Calculated properties

With r²SCAN, we obtain for a defect pair of S substituting for O and a vacancy on the Zn sublattice in ZnO (zinc monoxide) (charge -2, Cs symmetry) an average distance between the defect S atom and 3 neighboring Zn atoms of 2.244 angstrom and a total spin moment m_spin of 0 μ_B.